Computed values

We ran r²SCAN+rVV10 on the reaction Si-N + HCl → Si-Cl + H-N of one molecule with one Si-N bond in a-SiOCN containing 11 at.% H (Si$_{40}$O$_{40}$N$_{18}$C$_{10}$H$_{14}$ cell) (at one 1.69 Å bond picked for a low transition state, with the attacked Si bonded to 2 O and 2 N, and the leaving N to 1 H and 2 Si at angles of 117° and 135° to the bond, at the transition state) (remark: the glass is a bond-switching model; the highest of 2 saddles; the attacked bond doesn't fully break; a higher saddle may lie on the way) and found that its Bader atomic charge Q of the attacked silicon centre is 3.13 e, its leaving N Bader charge is -1.74 e, its Bader charge of the chlorine from the molecule is -0.74 e and its transferred-H Bader charge is 0.44 e.

We ran DD-PBE0 + transition-state theory with r²SCAN prefactors on an O vacancy holding two H in amorphous In-Ga oxide (In:Ga = 1:1) (averaged across sites) (remark: a learned potential made the glass; not checked against measurements) and found that its lg(k/s⁻¹) for the lowest-barrier H jump from metal to metal at 100 °C in charge state 0 is -5.0, its lg(k/s⁻¹) for the lowest-barrier H jump from metal to metal at 250 °C in charge state 0 is 0.2 and its lg(k/s⁻¹) for the lowest-barrier H jump from metal to metal at 400 °C in charge state 0 is 3.1.

When a freestanding Hf$_{0.5}$Zr$_{0.5}$O$_2$ membrane with (111) faces and 5 cation layers, derived from the monoclinic P21/c polymorph (Hf/Zr alternating plane by plane, after adsorption of 5 H$_2$O per side per 49 Å² cell) is calculated with one-shot HSE06 on r²SCAN+rVV10 orbitals and geometries (remark: not checked against measurements), the relative energy ΔE taking the bulk m-phase (P21/c) and isolated H$_2$O at 0 K as zero is -87.3 meV per cation.

When H$_2$O$_2$-mediated Si–O bond scission in the SiO$_2$ model cluster Si(OSiH$_3$)(OH)$_2$-OSiH$_3$ in water without cleavage of the etchant's O–O bond (explicit solvation by 3 further H2O, 1 mol dm⁻³ etchant, by an associative mechanism) is calculated with ωB97M-V/C-PCM//B3LYP-D4 (remark: this method missed its lab check), the relative Gibbs energy of the post-reaction complex (25 °C, separated reactants as zero) is 48.9 kJ mol⁻¹.

We ran harmonic transition-state theory on r²SCAN+rVV10//rev-vdW-DF2 on the reaction SiH2I2* → SiH2I* + I* on Si-terminated MnP-type RhSi(011) (axes b < a < c) (remark: the same calculation in rev-vdW-DF2 missed its lab check on barriers; it probably has a faster way to split) and found that its log10(k$_f$/s⁻¹) at 200 °C is 6.8, its log10(k$_f$/s⁻¹) at 300 °C is 7.9, its log10(k$_f$/s⁻¹) at 400 °C is 8.6, its log10 of the reverse reaction rate per site in s⁻¹ at unit coverages and 300 °C is -6.9 and its log10 of the fraction of gas-phase collisions with the surface that lead to reaction at 300 °C is -1.9.

When the reaction H(g) → H(surface) on pristine bixbyite-type In$_2$O$_3$(111) after adsorption of 20.3 H/nm² (1.78 nm² surface cell) is calculated with r²SCAN+rVV10 (remark: not checked against measurements; a rebuilt layer, which a real surface needn't reach; electrons probably enter the slab's conduction band, so it's sensitive to the cell and method), the mean reaction energy between zero coverage and this coverage is -2.40 eV.

When boron-site indium (InB) in hexagonal boron nitride is calculated with DD-RSH-CAM, the nearest-neighbour distance d$_{NN}$ of In (neighbour: N), charge +1 is 1.98 Å, the distance of the In atom from the lattice site, charge +1 is 1.21 Å, the nearest-neighbour distance d$_{NN}$ of In (neighbour: N), charge 0 is 1.96 Å, the distance of the In atom from the lattice site, charge 0 is 1.17 Å, the nearest-neighbour distance d$_{NN}$ of In (neighbour: N), charge -2 is 2.09 Å and the distance of the In atom from the lattice site, charge -2 is 0.99 Å.

When the reaction N2(g) → N2* (addition to dangling bonds; one N atom bonds to each site) at an atom of a step's edge and a top atom bonded to it (bare Si and bare C) on otherwise H-passivated 4H-SiC(000$\bar{1}$) surface with bilayer-high steps (2.62 nm² surface cell) is calculated with transition-state theory on rev-vdW-DF2//r²SCAN+rVV10 (remark: r2SCAN+rVV10 missed its lab check on barriers), the log10 of the rate in s⁻¹ per unoccupied site for gas-phase reactant at 1 Torr crossing the barrier at 1100 °C is -1.7, the log10 of the rate in s⁻¹ per unoccupied site for gas-phase reactant at 1 Torr crossing the barrier at 1350 °C is -1.0 and the log10 of the rate in s⁻¹ per unoccupied site for gas-phase reactant at 1 Torr crossing the barrier at 1600 °C is -0.6.

When the reaction cyclo[CH(SiCl3)CHCHCHCH]* → (Cp)* + SiCl3* on Ni/Si-terminated NiSi(010) (axes b < a < c) is calculated with harmonic transition-state theory on RPBE//rev-vdW-DF2, the log10(k$_f$/s⁻¹) at 200 °C is -7.1, the log10(k$_f$/s⁻¹) at 300 °C is -3.4, the log10(k$_f$/s⁻¹) at 400 °C is -0.8, the log10 of the reverse reaction rate per site in s⁻¹ at unit coverages and 300 °C is -5.4 and the log10 of the fraction of gas-phase collisions with the surface that lead to reaction at 300 °C is -16.5.

When Hf on Si's site in beta-Si3N4 (P63/m) (neutral, 1e20 defects/cm³, averaged over directions) is calculated with HSE06 (partly with r²SCAN force constants) + T-matrix and Boltzmann transport (remark: the same calculation in r2SCAN missed its lab check; this method makes the pure crystal's conductivity far too high), the phonon thermal conductivity at 300 K with mean free paths limited to 20 nm by boundary scattering is 16.9 W/m·K, the phonon thermal conductivity at 300 K with mean free paths limited to 100 nm by boundary scattering is 28.8 W/m·K and the phonon thermal conductivity at 300 K with mean free paths limited to 1000 nm by boundary scattering is 39.2 W/m·K.

We ran r²SCAN ΔSCF on zinc-site germanium (GeZn) in zinc oxide (ZnO) (charge +2, atom: Zn with 4 O at 1.93 to 2.11 Å, 3.3 Å from the defect) (remark: such values missed their lab check, which had only other elements) and found that its change in zinc 2p binding energy from its perfect-crystal value is 1.06 eV, its initial-state term of ΔE$_B$(Zn 2p) (defective minus perfect crystal) is 1.07 eV and its ΔE$_B$(Zn 2p) due to final-state effects (vs. the pristine host) is -0.01 eV.

When P in place of one Al atom 4.0 Å below the Al-terminated Al3Ti(110) surface is calculated with r²SCAN+rVV10 on rescaled rev-vdW-DF2 geometries (remark: the same calculation in rev-vdW-DF2 missed its lab check on pure metals), the formation energy of substitutional P at the Al site relative to PH$_3$(g) − 3/2 H$_2$(g) and Al(s) is -0.84 eV.

We ran HSE06 on r²SCAN geometries on interstitial Cu in amorphous Y$_2$O$_3$ (average of the lowest-energy sites of the cells) (remark: not checked against measurements; a learned potential made the glass) and found that its (+/2+) thermodynamic transition level above the valence band edge is 2.06 eV.

When vacancy-assisted diffusion of substitutional platinum on niobium sites in niobium (Nb) (path: the lowest for long-range travel) is calculated with DFT-PBEsol (remark: an unconfirmed saddle; this method missed its lab check), the pressure derivative of the migration barrier, dE_m/dP is 0.9 Å^3.

We ran PBE0-D3(BJ)//ωB97X-D3(BJ) (ωB97X-V for some structures) on the gas-phase MoCl$_5$ + BH$_3$ ligand-exchange product complex before dissociation into MoHCl$_4$ and BH$_2$Cl (multiplicity: doublet) (remark: not checked against measurements) and found that its H − H(separated reactants) at 298 K is -103.4 kJ mol⁻¹.

We ran rev-vdW-DF2 on C adsorbed on Al/Ni-terminated NiAl(110) (1.4 C atoms per nm², energetically preferred site) and found that its maximum host-atom displacement is 0.35 Å and its E$_{strain}$(host) is 0.46 eV.

We ran DFT (r2SCAN) on Ge (Fd-3m) with Tl on 3.12% of the Ge sites (1.4×10²¹ cm⁻³) (periodic array of neutral dopants, at the undoped r2SCAN lattice, no spin-orbit coupling, conduction band edge taken at L) (remark: not checked against measurements) and found that its Fermi level position below the VBM in a rigid-band model of the undoped host with the same number of holes is 0.495 eV and its N(E$_F$) of the undoped host with rigid bands at the same hole concentration is 4.8e+21 per eV per cm³.

When the etch step (*Si)(*SiH)2SiH + CF2(g) → (*Si)(*SiH)SiH-CF2-*SiH (CF2 inserting into the Si-Si chain bond) on H-terminated Si(110) (one H per surface Si atom) (1.25 nm² surface cell) is calculated with r²SCAN+rVV10, the Δμ$_⊥$ per cell (initial surface → TS, outward positive) is 0.01 e Å, the q$_{Hirshfeld}$(reacting C, TS) is 0.12 e and the outward supercell dipole with surface-bound products minus that of the starting surface is -0.27 e Å.

We ran r²SCAN-D4/SMD//B3LYP-D4 on the aqueous cleavage of the Si-O bond of Si(OSi(OH)3)2(OH)-OSi(OH)3 (a cluster model of SiO2) by acid hydrolysis with H3O⁺ (explicit solvation by 3 further H2O, 1 mol dm⁻³ etchant, by an associative mechanism) (remark: this method missed its lab check; the change with temperature is unreliable; probably too high, as the hydronium must stay beside the bond) and found that its log10 of the Eyring rate constant per bond (s⁻¹) at 80 °C and 1 M etchant is -2.6 and its log10 of the Eyring rate constant per bond (s⁻¹) at 160 °C and 1 M etchant is -2.0.

We ran DLPNO-CCSD(T)/CBS//B3LYP-D4 plus ωB97M-V/SMD solvation on the aqueous cleavage of the Si-H bond of SiH(SiH3)2-H (a cluster model of silicon) by F⁻ with NH4⁺ (3 further explicit waters, etchant at 1 mol/L, its parts already together, associative path) (remark: this method missed its lab check) and found that its activation free energy at 25 °C (largest rise from the reactants or any earlier minimum) is 108.0 kJ mol⁻¹ and its log10 k (Eyring, per bond, k in s⁻¹, 25 °C, 1 M preassociated etchant) is -6.1.

When the reaction [C5H9O2]* + HfCl4 → Cl* + [C5H9O2]HfCl3 at a full inhibitor layer of pivalic acid (bound by tBuCOOH + OH* → C5H9O2* + H2O; 2.8 per nm²) on a-SiO$_2$ with a surface OH coverage of 4.1 per nm² (1.45 nm² supercell) is calculated with optB88-vdW//r²SCAN+rVV10 (remark: not checked against measurements; one patch of a glass that a learned potential made; the slab has a lower form), the reaction energy to the adsorbed products, relative to the separated reactants is -0.86 eV and the overall reaction energy, separated reactants to separated products is 0.41 eV.

We ran transition-state theory on optB88-vdW//r²SCAN+rVV10 on the reaction MoOCl4 → MoOCl3* + Cl* at a full inhibitor layer of trimethoxy(propyl)silane (bound by Si(nPr)(OMe)3 → SiC5H13O2* + CH2O* + ½ H2; 2.0 per nm²) on pristine W(110) (1.48 nm² supercell, gas pressure 10 Pa) (remark: not checked against measurements; each molecule is taken to wait as the bound ion; the adsorbed precursor is ionized, so this holds only at about one per cell; the inhibitors move aside, over an unknown barrier; with estimated vibrations) and found that its k$_B$ T² d ln k/dT for the reaction from the adsorbed state at 400 °C is 0.59 eV, its lg(k/s⁻¹) for the reaction starting from the adsorbed state, 400 °C is 7.4 and its log10 of the forward turnover frequency in s⁻¹ at 400 °C, neglecting the reverse reaction is 4.1.

We ran r²SCAN+rVV10 on an O atom (bonded to N, and to Ti of the surface) of intact adsorbed NO on bare TiN(100) (coverage 0.86 per nm²) and found that its internuclear distance of the oxygen-nitrogen bond is 1.32 Å, its d(O–Ti_surf) is 1.95 Å and its height h above the top non-H atom of the adsorbate-free slab is 2.0 Å.

When polar orthorhombic (Pca21) Hf$_{0.5}$Zr$_{0.5}$O$_2$ (film orientation (011), biaxial strain 0%, alloy model: one Hf$_{16}$Zr$_{16}$O$_{64}$ SQS, domain state: single, tensor axes: 1 = long axis, 3 = P direction from the fluorite reference) is calculated with DFT (LDA) (remark: not checked against measurements), the stiffness tensor element c$_{11}$ is 419 GPa, the stiffness tensor element c$_{22}$ is 407 GPa, the stiffness tensor element c$_{33}$ is 388 GPa, the stiffness tensor element c$_{23}$ is 137 GPa, the stiffness tensor element c$_{13}$ is 133 GPa and the stiffness tensor element c$_{12}$ is 170 GPa.

When the gas-phase dissociation NEt3 → CH3CH2N(CH2)CH2CH3 + CH3 (parent molecule: triethylamine) is calculated with CCSD(T)//ωB97X-D3(BJ) (remark: not checked against measurements), the BDE at 0 K is 3.37 eV.

When the gas-phase dissociation n-C3F7OCF=CF2 → n-C3F7 + CF2CFO (parent molecule: perfluoro(propyl vinyl ether)) is calculated with B2GP-PLYP-D3(BJ)//ωB97X-D3(BJ) (remark: not checked against measurements), the BDE at 0 K is 2.04 eV.

We ran transition-state theory on HSE06-D3(BJ)//r²SCAN+rVV10 on the reaction [C4H9S]* + Ru(tmm)(CO)3 → [C4H9S]Ru(tmm)(CO)2* + CO (Ru(tmm)(CO)3 = tricarbonyl(trimethylenemethane)ruthenium) at a full inhibitor layer of butanethiol (bound by BuSH + OH* → C4H9S* + H2O; 3.0 per nm²), less one molecule per cell, on hydroxylated monoclinic ZrO$_2$($\bar{1}$11) with 4.5 bridging OH nm⁻² (1.33 nm² supercell, gas pressure 10 Pa) (remark: not checked against measurements; an unconfirmed saddle; with estimated vibrations) and found that its log10(net TOF / s⁻¹) at 150 °C, without competing reactions is -9.8, its log10(net TOF / s⁻¹) at 250 °C, without competing reactions is -8.1 and its log10(net TOF / s⁻¹) at 350 °C, without competing reactions is -7.0.

We ran DFT (r2SCAN) on a-InGaZnO (In:Ga:Zn = 1:4:1) with one O atom replaced by N (O site originally coordinated by three Ga at 1.80, 1.81 and 2.03 Å, Fermi level at the CBM, relative to ½N$_2$ and ½O$_2$) (remark: a learned potential made the glass; not checked against measurements, and a related check on crystals missed; one site in one model; includes a lasting rearrangement of the glass) and found that its E$_f$ (q = +1) is 5.28 eV.

When a fluorine–tin defect pair (F$_\text{i}$–Sn$_\text{Ga}$) in IGZO (InGaZnO$_4$) (P2/m) (Ga and Zn ordered in rows, charge +1, spin 1/2, about Cs symmetry, nucleus: In with 6 O at 2.16 to 2.26 Å, 5.15 Å from the atom with the most spin) is calculated with PBEsol on HSE06 geometries, the indium-115 quadrupole coupling constant eQV_zz/h is 202 MHz and the spin density integrated over the atom's Voronoi cell is -0.001 electrons.

When the ALD surface step BH$_3$* + F* → BH$_2$* + HF* on Mo(110) with 7.1 nm⁻² of preadsorbed F (surface cell area 1.12 nm²) is calculated with r²SCAN+rVV10//rev-vdW-DF2 (remark: the same calculation in rev-vdW-DF2 missed its lab check on clean surfaces' barriers; the layer rearranges into a higher form than its reference, and a lower one may exist; an adsorbed state may be short-lived), the activation barrier for the back reaction starting from separately adsorbed products is 0.68 eV.

When the ligand-exchange pathway from MoF$_6$ + Zn(C$_2$H$_5$)$_2$ to Mo(C$_2$H$_5$)F$_5$ + Zn(C$_2$H$_5$)F in the gas phase is calculated with transition-state theory with Eckart tunneling on PBE0-D3(BJ)//ωB97X-D3(BJ) (remark: not checked against measurements), the common logarithm of the high-pressure limiting rate coefficient in cm³ molecule⁻¹ s⁻¹ at 100 °C is -20.5, the common logarithm of the high-pressure limiting rate coefficient in cm³ molecule⁻¹ s⁻¹ at 200 °C is -19.4, the common logarithm of the high-pressure limiting rate coefficient in cm³ molecule⁻¹ s⁻¹ at 300 °C is -18.7 and the common logarithm of the high-pressure limiting rate coefficient in cm³ molecule⁻¹ s⁻¹ at 400 °C is -18.1.

When the W-O pair (W on Cu's site and interstitial O) in Cu (Fm-3m) (108-site supercell) is calculated with DFT (r2SCAN) (remark: not checked against measurements), the binding energy (most stable structure identified, positive for attraction and negative for repulsion) is 0.659 eV.